{"compound": "monoclinic TlCdVO4", "space_group": "Cc, #9", "method": "DFT (PBEsol)", "calculated density [g cm⁻³]": 5.72}
{"compound": "hexagonal LaPd3Pb2", "space_group": "P6/mmm, #191", "method": "r2SCAN meta-GGA", "calculated density [g cm⁻³]": 10.70, "cohesion energy [eV per atom]": 4.06, "DOS at E_F [per eV per atom]": 0.85}
{"compound": "Mg3Ta6O11", "space_group": "P-3m1", "method": "r2SCAN meta-GGA", "calculated density [g cm⁻³]": 9.38, "signed distance to the hull of all other phases (positive above) [meV per atom]": 2, "cohesion energy [eV per atom]": 6.89}
{"compound": "TlAsS2", "space_group": "R-3m", "method": "DFT (PBE)", "calculated density [g cm⁻³]": 6.08, "signed distance to the hull of all other phases (positive above) [meV per atom]": 85, "cohesion energy [eV per atom]": 2.96, "experimental value": "TlAsS2 (phase not stated): density 5.53 g/cm³"}
{"compound": "monoclinic Li3Co2Fe2O8", "space_group": "C2/m, #12", "method": "r²SCAN+U", "calculated density [g cm⁻³]": 4.89, "signed distance to the hull of all other phases (positive above) [meV per atom]": 116}
{"compound": "tetragonal WFe4CoAl4", "space_group": "P4/mmm, #123", "method": "r2SCAN meta-GGA", "calculated density [g cm⁻³]": 8.15, "cohesion energy [eV per atom]": 4.79, "DOS at E_F [per eV per atom]": 0.379}
{"compound": "rhombohedral Na3Mg2Cd4P5", "space_group": "R-3m, #166", "method": "r2SCAN meta-GGA", "calculated density [g cm⁻³]": 3.83, "signed distance to the hull of all other phases (positive above) [meV per atom]": 30, "cohesion energy [eV per atom]": 2.47}
{"compound": "anhydrite (calcium sulfate)", "method": "r2SCAN meta-GGA", "calculated density [g cm⁻³]": 2.97, "signed distance to the hull of all other phases (positive above) [meV per atom]": -255, "cohesion energy [eV per atom]": 5.13, "experimental value": "density 3 g/cm³ (anhydrite), cohesive energy 2887.8 kJ/mol (298 K, standard enthalpy of atomisation)"}